Computed values

1. gaseous NbMe4⁻, triplet, anion of: tetramethylniobium: PBE0-D3(BJ)//ωB97X-D3(BJ) (remark: the singlet is spin-contaminated, so the true gap is probably about twice this) electronic energy of the singlet relative to the triplet 0.36 eV
2. gaseous Pt(OH)2, name: dihydroxoplatinum: ωB97M-V//ωB97X-D3(BJ) (remark: the singlet is spin-contaminated, so the true gap may differ much; a ground state's spin is unsure) electronic energy of the singlet relative to the triplet 0.10 eV
3. gaseous IrHF⁺, triplet, cation of: fluorohydridoiridium: B2GP-PLYP-D3(BJ)//ωB97X-D3(BJ) (remark: the singlet is spin-contaminated, so the true gap is probably about twice this) electronic energy of the singlet relative to the triplet 0.33 eV
4. gaseous PbCl⁻, triplet, anion of: lead monochloride: PBE0-D3(BJ)//ωB97X-D3(BJ) (remark: the singlet is spin-contaminated, so the true gap is probably about twice this) electronic energy of the singlet relative to the triplet 0.24 eV
5. gaseous ZrEt⁺, triplet, rearranged, cation of: ethylzirconium: PBE0-D3(BJ)//ωB97X-D3(BJ) (remark: the singlet is spin-contaminated, so the true gap is probably about twice this) electronic energy of the singlet relative to the triplet 0.25 eV
6. gaseous MoO(NMe2)⁺, triplet, cation of: (dimethylamido)oxomolybdenum: B2GP-PLYP-D3(BJ)//ωB97X-D3(BJ) (remark: the singlet is spin-contaminated, so the true gap may differ much) electronic energy of the singlet relative to the triplet 0.20 eV
7. gaseous IrClBr⁻, triplet, anion of: bromochloroiridium: PBE0-D3(BJ)//ωB97X-D3(BJ) (remark: the singlet is spin-contaminated, so the true gap is probably about twice this) electronic energy of the singlet relative to the triplet 0.39 eV
8. gaseous Mo(EtCp)(CO)⁺, triplet, cation of: carbonyl(ethylcyclopentadienyl)molybdenum: PBE0-D3(BJ)//ωB97X-D3(BJ) (remark: the singlet is spin-contaminated, so the true gap may differ much) electronic energy of the singlet relative to the triplet 0.33 eV